First-principles data

| Crystal | System | Method | Remark | Electric quadrupole coupling constant C_Q of the O-17 nucleus [MHz] |
|---|---|---|---|---|
| a-In-Ga-O (cation ratio In:Ga = 1:2) | O atom (bonded to 3 Ga; 3.04 Å from the defect) at an O vacancy (charge 0; the missing O was bonded to 1 In and 3 Ga; nearest metals Ga at 1.6 Å, Ga at 1.7 Å, Ga at 2.3 Å, In at 2.7 Å and Ga at 3.2 Å) | HSE06 on r2SCAN geometries | such values missed their lab check; a learned potential made the glass | 5.80 |